First-principles data

We ran DFT (PBEsol) on Cs₃ZnCl₅ [I4/mcm] (uniaxial strain ε = +1% along [100]) and found that its energy relative to the unstrained structure is 0.091 meV/atom and its uniaxial stress σ (positive in tension) is 0.128 GPa.
When GaAs (uniaxial strain ε = -4.5% along [111]) is calculated with PET-OMAD-S (machine-learned potential), the energy relative to the unstrained structure is 17.43 meV/atom and the uniaxial stress σ (positive in tension) is -5.430 GPa.
We ran PET-MAD-S 1.6 (machine-learned potential) on L11 NiCu (uniaxial strain ε = -1.6% along [1-100]) and found that its energy relative to the unstrained structure is 1.945 meV/atom and its uniaxial stress σ (positive in tension) is -3.589 GPa.
When In₅Al₃N₈ [P3m1] ((0001) plane strained biaxially by +1.6%, remaining dimensions unchanged) is calculated with PET-OMat-S (machine-learned potential), the energy relative to the unstrained structure is 7.070 meV/atom and the average in-plane normal stress (+ tensile, − compressive) is 4.850 GPa.
We ran PET-OMat-S (machine-learned potential) on Z phase (NbCrN) (ε_biax = +1.2% in the (001) plane) and found that its energy relative to the unstrained structure is 6.035 meV/atom and its average in-plane normal stress (+ tensile, − compressive) is 6.944 GPa.
We ran PET-OMat-S (machine-learned potential) on CoAl [C2/m] (ε_biax = +2% in the (010) plane) and found that its energy relative to the unstrained structure is 7.352 meV/atom and its average in-plane normal stress (+ tensile, − compressive) is 4.656 GPa.
We ran MACE-MPA-0 (machine-learned potential) on Ti₂PtNiSi₂ [P2₁/m] (+3.38% [100]/[010] shear strain) and found that its energy relative to the unstrained structure is 6.335 meV/atom and its τ_shear is 4.197 GPa.
When CdI2-type MgI₂ [P-3m1] ((0001) plane strained biaxially by +1.6%, remaining dimensions unchanged) is calculated with rVV10, the energy relative to the unstrained structure is 3.317 meV/atom and the average in-plane normal stress (+ tensile, − compressive) is 0.921 GPa.
When Ge₇Si₅ [Cm] ((001) plane strained biaxially by -3.6%, remaining dimensions unchanged) is calculated with Tersoff (force field), the energy relative to the unstrained structure is 38.78 meV/atom and the average in-plane normal stress (+ tensile, − compressive) is -8.655 GPa.
We ran PBE+D3(BJ) on Ga₂SiTe [P3m1] ((0001) plane strained biaxially by +2%, remaining dimensions unchanged) and found that its energy relative to the unstrained structure is 8.566 meV/atom and its average in-plane normal stress (+ tensile, − compressive) is 2.594 GPa.
We ran DFT (PBEsol) on argutite (GeO₂) (ε_biax = +2% in the (001) plane) and found that its energy relative to the unstrained structure is 7.924 meV/atom and its average in-plane normal stress (+ tensile, − compressive) is 6.712 GPa.
When Sn₄GeSi₇ [Pm] (ε_biax = -2% in the (001) plane) is calculated with PET-OMAD-S (machine-learned potential), the energy relative to the unstrained structure is 8.508 meV/atom and the average in-plane normal stress (+ tensile, − compressive) is -2.867 GPa.
When W ((001) plane strained biaxially by -4.5%, remaining dimensions unchanged) is calculated with EAM (force field), the energy relative to the unstrained structure is 158.8 meV/atom and the average in-plane normal stress (+ tensile, − compressive) is -38.48 GPa.
When K₂Te₃ [Pnma] (ε_biax = +1.5% in the (001) plane) is calculated with DFT (PBEsol), the energy relative to the unstrained structure is 0.986 meV/atom and the average in-plane normal stress (+ tensile, − compressive) is 0.414 GPa.
We ran DFT (PBE) on Ge₃Si [R-3m] (ε_biax = +1% in the (0001) plane) and found that its energy relative to the unstrained structure is 2.392 meV/atom and its average in-plane normal stress (+ tensile, − compressive) is 1.610 GPa.
When C15 ScIr₂ (ε_biax = -0.8% in the (110) plane) is calculated with MACE-MPA-0 (machine-learned potential), the energy relative to the unstrained structure is 2.306 meV/atom and the average in-plane normal stress (+ tensile, − compressive) is -2.796 GPa.